bcc V (110)/rhombohedral GeTe (11$\bar{2}$0) interface / r2SCAN+rVV10 with HSE06 band edges (remark: this method failed a lab check: a barrier's change between two metals on one substrate) / electron barrier 0.185 eV